Calculated properties

Within LAK on r²SCAN geometries, a Ga atom (bonded to 4 O; to 5 O without the defect; 3.01 Å from the defect) at an O vacancy holding one H (charge +1; as H on metal; the missing O was bonded to 1 Ga and 3 Zn; nearest metals Zn at 1.8 Å, Zn at 1.9 Å, Zn at 2.6 Å, Ga at 3.0 Å and In at 3.4 Å) in non-crystalline InGaZnO4 (remark: such values missed their lab check; a learned potential made the glass) is found to have a ⁷¹Ga QCC (C_Q) of -23.1 MHz.